Simulation summary

- CoAgRu in P2/m: hybrid DFT (HSE06) electronic density of states near the Fermi level (within about 0.4 eV) 0.461 states/eV per atom, degree of spin polarisation around EF -26.54 %, maximum atom-resolved spin moment 2.364 μB